Calculated properties

Compound & Symmetry & Case & Theory & Remark & Result \\
\hline
Si–Si bond cleavage in the silicon cluster model SiH₃-SiH₃ by OH⁻ in aqueous solution & - & 1 further explicit water, etchant at 1 mol/L, associative path & ωB97M-V/SMD//B3LYP-D4 & this method missed its lab check; with so few waters the barrier may be far off & Gibbs energy barrier at 25 °C (largest rise from the reactants or any minimum reached first) 35.1 kJ/mol; log10 of the Eyring rate per bond in s⁻¹ (25 °C, 1 mol/L of etchant) 6.6; log10 of the second-order Eyring rate constant per bond in L mol⁻¹ s⁻¹ (25 °C, dilute limit) 6.6 \\
β-Si3N4(0001) with 6.0 NH2 and 6.0 NH per nm² & - & band of the bend of CH bonded to two C and Hf (mixed with the C-C stretch of CH bonded to two C and Hf; C-C stretch of CH3 bonded to C; the highest in wavenumber of 5 such; one mode per cell) at the reacting site after the step N-H* + Hf(MeCp)2Me(OMe) → N-Hf(MeCp)2(OMe)* + CH4, 1.5 nm² cell & r2SCAN+rVV10 & not checked against measurements; the product may have lower forms & infrared intensity (per cell, field normal to the surface) 0.5 km/mol \\
first intermediate (INT1) of the Si(GeH₃)(OH)₂-GeH₃ + OH⁻ reaction in water (Si–Ge bond cleavage, cluster model of SiGe) & - & no further explicit waters, etchant at 1 mol/L, associative path; at this point: adduct & B3LYP-D4/C-PCM & - & Si-Ge distance (bond to the leaving group) 2.637 Å \\
Sn-substituted rutile GeO₂ (P42/mnm) ([Sn] = 2.2×10²¹ cm⁻³, 6.25% of Ge sites) & - & periodic array of neutral dopants, at the undoped r2SCAN lattice, no spin-orbit coupling & DFT-r2SCAN & the same calculation in HSE06 missed its lab check & theoretical change in the band gap on doping (between the host-like band edges) 0.145 eV \\
amorphous InGaZnO₄ surface with 6.9 OH groups per square nanometer & - & reaction OH* + EtSH → SEt* + H2O (surface group's replacement), 1.16 nm² cell & r2SCAN+rVV10 & not checked against measurements; one patch of a glass that a learned potential made & activation barrier (from the adsorbed state) 0.22 eV; transition-state energy (relative to the separated reactants) -0.62 eV; reverse barrier (from the adsorbed products) 0.38 eV \\
Si & Fd-3m & interstitial Pt at the 30° Shockley partial, Burgers vector 1/6⟨112⟩, line along ⟨110⟩, glide plane (111), core structure: glide set, with its core atoms paired along the line, one defect per 15.4 Å of line & DFT-r2SCAN & this method missed its lab check & binding energy to the dislocation (positive if they attract, Fermi level 0.14 eV above the valence band) 1.23 eV; binding energy to the dislocation (positive if they attract, Fermi level 0.73 eV above the valence band) 1.23 eV \\
amorphous 4:1:1 indium-gallium-zinc oxide & - & O atom (bonded to 3 In and 1 Ga; 3.37 Å from the defect) at an O vacancy holding two H (charge +2; as one H on metal and a hydroxyl; the missing O was bonded to 4 In; nearest metals In at 2.1 Å, In at 2.3 Å, In at 2.5 Å, In at 2.6 Å and Ga at 3.3 Å) & LAK on r2SCAN geometries & such values missed their lab check; a learned potential made the glass & quadrupole coupling C_Q of ¹⁷O -2.35 MHz \\
InAs (indium(III) arsenide) & F4̄3m & under a constant hydrostatic pressure of 4 GPa, in tension along [100], other stresses relaxed, stress and strain counted from the hydrostatic state & DFT-r2SCAN & - & transverse strain (perpendicular to the load and to [010], at 15% tensile strain) -4.9 %; transverse strain (perpendicular to the load and to [010], at 17.5% tensile strain) -5.5 %; transverse strain (perpendicular to the load and to [010], at 20% tensile strain) -6.1 % \\